{"compound": "IrSrBaO4", "space_group": "I4mm, no. 107", "method": "r2SCAN", "spin polarisation near the Fermi level [%]": -41.82, "largest spin moment on one atom [μB]": 0.622, "energy relative to the Cmcm order [meV/atom]": -11.64}
{"compound": "AgF2", "space_group": "Cmce", "system": "+0.5% biaxial strain in the (010) plane", "method": "r²SCAN+D3(BJ)", "density of states within about 0.2 eV of the Fermi level [states/eV per atom]": 0.541, "energy relative to the unstrained cell [meV/atom]": 0.252, "mean in-plane stress, positive in tension [GPa]": 0.722}